First-principles data

PET-OMAD-S (machine-learned potential) predicts that the (111) facet of K2PtCl6-type Cl6Rb2W (slab thickness = 11.4 Å) has a specific surface energy of 0.1 J m⁻².
MACE-MPA-0 (machine-learned potential) gives the (100) facet of Cu2Sb2Sr (P4/nmm, No. 129) (slab thickness = 6.8 Å) a specific surface energy of 0.6 J m⁻².
PW91 predicts that the (100) facet of As2GaIn2P (Imm2, No. 44) (slab thickness = 8.4 Å) (remark: doubtful: it includes the strain energy of another functional's geometry) has a specific surface energy of 0.5 J m⁻².
rSCAN predicts that the (010) surface of TaVO5 (P21/m) (9.3 Å film) (remark: doubtful: it includes the strain energy of another functional's geometry) has a specific surface energy of 0.8 J m⁻².
DFT-PBE predicts that the (100) facet of ferroelectric orthorhombic HfO2 (slab thickness = 10.4 Å) (remark: doubtful: it includes the strain energy of another functional's geometry) has a specific surface energy of 1.3 J m⁻².
DFT (LDA) predicts that the (11-20) facet of FePd (R-3m, No. 166) (slab thickness = 5.3 Å) (remark: doubtful: it includes the strain energy of another functional's geometry) has a specific surface energy of 2.4 J m⁻².
DFT-PBEsol predicts that the (11-20) facet of Pb3S2Se (P-3m1, No. 164) (slab thickness = 4.2 Å) has a specific surface energy of 0.3 J m⁻².
DFT-r2SCAN predicts that the (010) facet of PbSr (Cmcm, No. 63) (slab thickness = 18.6 Å) (remark: doubtful: it includes the strain energy of another functional's geometry) has a specific surface energy of 0.4 J m⁻².
DFT-PBEsol predicts that the (010) facet of O2SnSr (P2_1/m, No. 11) (slab thickness = 6.6 Å) has a specific surface energy of 0.6 J m⁻².
PET-OMat-S (machine-learned potential) gives the (110) facet of L21 AlNbRu2 (slab thickness = 8.7 Å) a specific surface energy of 2.5 J m⁻².
PET-OMat-S (machine-learned potential) predicts that the (11-20) surface of Si2CGe (P63mc) (8.6 Å film) has a specific surface energy of 0.3 J m⁻².
PET-OMat-S (machine-learned potential) gives the (010) facet of ordered SnS0.5Te0.5 (Cm, No. 8) (slab thickness = 8.5 Å) a specific surface energy of 0.1 J m⁻².
DFT (LDA) gives the (111) facet of Cu3Au-type Cu3Pd (slab thickness = 4.3 Å) (remark: doubtful: it includes the strain energy of another functional's geometry) a specific surface energy of 2.0 J m⁻².
DFT (LDA) predicts that the (010) facet of Bi3S2SbTe4 (Cm, No. 8) (slab thickness = 4.2 Å) has a specific surface energy of 0.4 J m⁻².
DFT-r2SCAN predicts that the (100) facet of NiSi2 (I4/mcm, No. 140) (slab thickness = 8.2 Å) has a specific surface energy of 1.3 J m⁻².
revTPSS predicts that the (001) facet of rutile F2Mg (slab thickness = 4.6 Å) (remark: doubtful: it includes the strain energy of another functional's geometry) has a specific surface energy of 1.1 J m⁻².
DFT (LDA) gives the (010) facet of ordered MoAs0.5P0.5 (Pmc2_1, No. 26) (slab thickness = 12.8 Å) (remark: doubtful: it includes the strain energy of another functional's geometry) a specific surface energy of 2.6 J m⁻².
DFT-PBE gives the (010) facet of CoPdSi2 (P2_1/m, No. 11) (slab thickness = 4.9 Å) a specific surface energy of 1.7 J m⁻².
DFT-PBE predicts that the (110) facet of InNi2Sn (Fm-3m, No. 225) (slab thickness = 6.7 Å) has a specific surface energy of 0.6 J m⁻².
PET-MAD-S 1.6+D3(BJ) (machine-learned potential) predicts that the (11-20) surface of SrPbF4 (R-3m) (6.3 Å film) has a specific surface energy of 0.6 J m⁻².
LDA (VWN) gives the (11-20) facet of ordered Ba0.5Sr0.5F2 (R-3m, No. 166) (slab thickness = 8.6 Å) (remark: doubtful: it includes the strain energy of another functional's geometry) a specific surface energy of 0.5 J m⁻².
DFT-PBE predicts that the (010) surface of HfIrSi2 (Pmn21) (11.5 Å film) has a specific surface energy of 1.7 J m⁻².
revTPSS predicts that the (110) facet of N3NaSi2 (Cmc2_1, No. 36) (slab thickness = 14.3 Å) (remark: doubtful: it includes the strain energy of another functional's geometry) has a specific surface energy of 1.4 J m⁻².
rev-vdW-DF2 gives the (001) surface of gamma-TiCu (P4/nmm) (17.5 Å film) (remark: doubtful: it includes the strain energy of another functional's geometry) a specific surface energy of 2.8 J m⁻².
PET-OMAD-S (machine-learned potential) predicts that the (100) facet of ordered PtGe0.5Si0.5 (Pmma, No. 51) (slab thickness = 9.9 Å) has a specific surface energy of 0.7 J m⁻².
DFT-PBEsol predicts that the (110) facet of rock-salt SeSn (Fm-3m, No. 225) (slab thickness = 10.5 Å) has a specific surface energy of 0.5 J m⁻².
DFT-PBE gives the (110) surface of LaH3 (Fm-3m) (7.8 Å film) (remark: doubtful: it includes the strain energy of another functional's geometry) a specific surface energy of 0.6 J m⁻².
PET-OMat-S (machine-learned potential) predicts that the (110) facet of AuGeSc (F-43m, No. 216) (slab thickness = 4.4 Å) has a specific surface energy of 1.2 J m⁻².
r²SCAN+SOC gives the (10-10) surface of Zr3C2N (P6322) (14.6 Å film) (remark: doubtful: it includes the strain energy of another functional's geometry) a specific surface energy of 2.9 J m⁻².
PBEsol+U predicts that the (001) facet of scheelite-type O4VY (slab thickness = 11.3 Å) (remark: doubtful: it includes the strain energy of another functional's geometry) has a specific surface energy of 0.8 J m⁻².
PET-OMat-S (machine-learned potential) gives the (111) surface of Pd (Fm-3m) (13.4 Å film) a specific surface energy of 1.3 J m⁻². When Pd (fcc, Fm-3m) is measured, the mean surface energy is 2.1 J/m².
DFT-PBEsol gives the (10-10) surface of LiMg2 (P-3m1) (10.9 Å film) a specific surface energy of 0.7 J m⁻².